- Fm-3m Au(111) on Pnma BaSi2O5(100): r2SCAN+rVV10 minimum distance across the interface d_min 3.17 angstrom, interface dipole 1.07 eV
- α-BiTaO4(010) deposited on trigonal SiO2(10-10): r2SCAN+rVV10 minimum distance across the interface d_min 1.61 angstrom
- P4/mmm FePt(101) on P63mc BeO(0001)A: r2SCAN+rVV10 minimum distance across the interface d_min 1.92 angstrom, interface dipole -0.241 eV
- C2/c Pd5B2(100) on Pmc21 AlGaN2(100) [wurtzite (11-20)]: r2SCAN+rVV10 minimum distance across the interface d_min 1.45 angstrom, interface dipole 0.297 eV
- P63/mmc Sm(0001) on R3m MoS2(0001): r2SCAN+rVV10 minimum distance across the interface d_min 2.77 angstrom, interface dipole -1.49 eV
- L12 NbRh3(100) deposited on chalcopyrite CuAlTe2(001): r2SCAN+rVV10 minimum distance across the interface d_min 2.45 angstrom, interface dipole -0.0236 eV
- trigonal ZrTe2(0001) deposited on vacancy-ordered double perovskite Cs2ZrCl6(110): r2SCAN+rVV10 minimum distance across the interface d_min 3.52 angstrom, interface dipole 0.0314 eV
- hexagonal Mg(10-10) deposited on cubic RbCaF3(100): r2SCAN+rVV10 minimum distance across the interface d_min 2.03 angstrom, interface dipole 2.74 eV
- trigonal PtSe2(0001) deposited on orthorhombic Sc2Se3(001): r2SCAN+rVV10 minimum distance across the interface d_min 2.97 angstrom, interface dipole -0.0586 eV
- CsCl-type NdHg(111) deposited on trirutile ZnSb2O6(101): r2SCAN+rVV10 minimum distance across the interface d_min 2.21 angstrom, interface dipole -2.89 eV
- Fm-3m Au(111) on P-1 Ca2V2O7(001): r2SCAN+rVV10 minimum distance across the interface d_min 2.31 angstrom, interface dipole 0.785 eV
- monoclinic CuAl(001) deposited on rock-salt NiO(100): r2SCAN+rVV10 minimum distance across the interface d_min 1.87 angstrom, interface dipole 0.819 eV